We ran PBEsol on the Pt-Sn compound Pt3Sn4 in C2/m and found that its polycrystalline transverse sound velocity is 1.772 km s⁻¹ and its ΘD (elastic) is 216.8 K.

When Ag2GeS2Te in Imm2 is calculated with r2SCAN, the theoretical density is 5.256 g/cm^3, the mean nearest-neighbour (NN) spacing is 2.391 Å, the a-axis length is 4.136 Å, the cell parameter along the b axis is 12.02 Å, the unit-cell parameter c is 6.103 Å and the ⟨dNN⟩ (Ge site, 2-fold coordination) is 2.200 Å.